Calculated properties

Formula & Space group & Case & Method & Specific surface energy [J/m^2] \\
\hline
Mg2TeSe & P-4m2, no. 115 & (101) face & r²SCAN & 0.52 \\
MgCuAs & F-43m, no. 216 & (331) face & r²SCAN & 0.87 \\
PaO2 & Fm-3m & (111) surface & r²SCAN & 1.10 \\
rock-salt GaN & Fm-3m, no. 225 & (100) face & r²SCAN & 1.10 \\
SrIr2GaSi & P4/nmm, no. 129 & (101) face & r²SCAN & 1.38 \\
CaPrNi2O6 & P2_1/m, no. 11 & (121) face & r²SCAN & 1.60 \\
FeCoB & Fmmm, no. 69 & (001) face & r²SCAN & 3.16 \\
Ti4Sn & P2_1/m, no. 11 & (21-1) face & r²SCAN & 1.74 \\
Zr2ZnC & P6_3/mmc, no. 194 & (10-10) face & r²SCAN & 1.37 \\
La4In & I4/m, no. 87 & (100) face & r²SCAN & 0.82 \\
Ti3InO & Cmcm & (011) surface & r²SCAN & 1.78 \\
NdPt2In7 & I4/mmm & (105) surface & r2SCAN+rVV10 & 1.13 \\
In2AlAsSe3 & Cm, no. 8 & (310) face & r2SCAN+rVV10 & 0.58 \\
CrAl3 & I4/mmm, no. 139 & (111) face & r²SCAN & 1.52 \\
BiGaO4 & Cmmm, no. 65 & (311) face & r²SCAN & 0.64 \\
Ag6Ga5 & Cm, no. 8 & (100) face & r²SCAN & 0.68 \\
antiperovskite Na3OCl & - & (100) face & r²SCAN & 0.42 \\
wolframite InTaO4 & - & (010) face & r²SCAN & 0.97 \\
HfWO4 & P2/c & (110) surface & r²SCAN & 0.54 \\
RbHSeO3 & P-1, no. 2 & (11-1) face & r²SCAN & 0.17 \\
Ti5S4 & I4/m & (210) surface & r²SCAN & 0.88 \\
LiPdH3 & Pm-3m, no. 221 & (110) face & r²SCAN & 0.84 \\
Zr4Ir & I4/m, no. 87 & (100) face & r²SCAN & 1.68 \\
CdIn4Sb4S & Imm2, no. 44 & (152) face & r²SCAN & 0.42 \\